Simulation summary

CoNi3GeSi3 [Pm] was studied in MACE-MPA-0 (machine-learned potential), where its G_VRH equals 75.45 GPa and its polycrystalline Young's modulus (Hill) equals 196.3 GPa.

Sn3Si5 [P3m1] was studied in GFN1-xTB (tight binding), where its G_VRH equals 19.23 GPa, its polycrystalline Young's modulus (Hill) equals 52.55 GPa, its stiffness matrix element C11 equals 93.23 GPa, its stiffness matrix element C12 equals 45.51 GPa, its stiffness matrix element C13 equals 47.74 GPa and its stiffness matrix element C33 equals 130.8 GPa.

Zn2SSe [P3m1] was studied in vdW-DF-C09, where its G_VRH equals 25.80 GPa, its polycrystalline Young's modulus (Hill) equals 69.44 GPa, its stiffness matrix element C11 equals 103.9 GPa, its stiffness matrix element C12 equals 59.22 GPa and its stiffness matrix element C13 equals 53.07 GPa.

Within MACE-MPA-0 (machine-learned potential), HfCr5CN5 [P3m1] is found to have a G_VRH of 120.6 GPa, a polycrystalline Young's modulus (Hill) of 312.1 GPa, a stiffness matrix element C11 of 364.4 GPa, a stiffness matrix element C12 of 137.9 GPa, a stiffness matrix element C13 of 202.1 GPa and a stiffness matrix element C33 of 516.8 GPa.

GeZrN2 [R-3m] was studied in optB88-vdW, where its G_VRH equals 96.17 GPa, its polycrystalline Young's modulus (Hill) equals 238.8 GPa, its stiffness matrix element C11 equals 307.2 GPa, its stiffness matrix element C12 equals 80.07 GPa and its stiffness matrix element C13 equals 75.53 GPa.

Within PBE, Pb2HgS2Te [P3m1] is found to have a G_VRH of 5.31 GPa, a polycrystalline Young's modulus (Hill) of 14.75 GPa, a stiffness matrix element C11 of 52.88 GPa, a stiffness matrix element C12 of 45.76 GPa, a stiffness matrix element C13 of 7.80 GPa and a stiffness matrix element C33 of 19.77 GPa.

Within PBEsol, rocksalt indium(III) nitride (in the ScN lattice) is found to have a G_VRH of 145.1 GPa, a polycrystalline Young's modulus (Hill) of 374.8 GPa, a stiffness matrix element C11 of 508.8 GPa, a stiffness matrix element C12 of 196.3 GPa and a stiffness matrix element C44 of 138.0 GPa.

Within PET-MAD-S 1.6 (machine-learned potential), Au3AsS3 [R3c] is found to have a G_VRH of 9.93 GPa, a polycrystalline Young's modulus (Hill) of 26.72 GPa, a stiffness matrix element C11 of 40.41 GPa, a stiffness matrix element C12 of 18.10 GPa, a stiffness matrix element C13 of 26.13 GPa and a stiffness matrix element C33 of 38.53 GPa.

Within PBE+D3(BJ), InGaSe2 [P-6m2] is found to have a G_VRH of 14.85 GPa, a polycrystalline Young's modulus (Hill) of 38.00 GPa, a stiffness matrix element C11 of 70.07 GPa, a stiffness matrix element C12 of 27.20 GPa and a stiffness matrix element C13 of 11.94 GPa.

Ti2ZrMoGe4 [C2/m] was studied in MACE-MPA-0 (machine-learned potential), where its G_VRH equals 44.99 GPa, its polycrystalline Young's modulus (Hill) equals 119.5 GPa, its Poisson's ratio ν_H in the Hill approximation equals 0.328, its v_L (polycrystal) equals 5.108 km/s, its polycrystalline transverse sound velocity equals 2.584 km/s and its Debye temperature from elastic constants equals 331.1 K.

CdHgZn2Te4 [R3m] was studied in Stillinger-Weber (force field), where its G_VRH equals 18.80 GPa, its polycrystalline Young's modulus (Hill) equals 49.93 GPa, its stiffness matrix element C11 equals 80.80 GPa, its stiffness matrix element C12 equals 37.33 GPa, its stiffness matrix element C13 equals 31.84 GPa and its stiffness matrix element C33 equals 72.51 GPa.

Within GFN1-xTB (tight binding), Al4SbAs3 [P-43m] is found to have a G_VRH of 13.53 GPa, a polycrystalline Young's modulus (Hill) of 38.07 GPa, a stiffness matrix element C11 of 88.60 GPa, a stiffness matrix element C12 of 57.76 GPa and a stiffness matrix element C44 of 12.40 GPa.

Within MACE-MPA-0 (machine-learned potential), CaCdHg6S8 [P-42m] is found to have a G_VRH of 12.44 GPa, a polycrystalline Young's modulus (Hill) of 34.26 GPa, a stiffness matrix element C11 of 55.34 GPa, a stiffness matrix element C12 of 42.03 GPa, a stiffness matrix element C13 of 41.85 GPa and a stiffness matrix element C33 of 56.23 GPa.

Within SevenNet-0 (machine-learned potential), TaNbMn4 [F-43m] is found to have a G_VRH of 24.75 GPa, a polycrystalline Young's modulus (Hill) of 71.28 GPa, a stiffness matrix element C11 of 232.9 GPa, a stiffness matrix element C12 of 180.3 GPa, a stiffness matrix element C44 of 23.77 GPa and a Poisson's ratio ν_H in the Hill approximation of 0.440.

TiNbAlC [P-6m2] was studied in PET-OMAD-S (machine-learned potential), where its G_VRH equals 105.2 GPa, its polycrystalline Young's modulus (Hill) equals 254.5 GPa, its stiffness matrix element C11 equals 280.8 GPa, its stiffness matrix element C12 equals 77.06 GPa, its stiffness matrix element C13 equals 81.90 GPa and its stiffness matrix element C33 equals 271.9 GPa.

Hg2ZnS2Se [I-4m2] was studied in PBEsol (remark: doubtful), where its G_VRH equals 17.37 GPa, its polycrystalline Young's modulus (Hill) equals 47.68 GPa, its stiffness matrix element C11 equals 91.31 GPa, its stiffness matrix element C12 equals 38.45 GPa, its stiffness matrix element C13 equals 55.21 GPa and its stiffness matrix element C33 equals 79.67 GPa.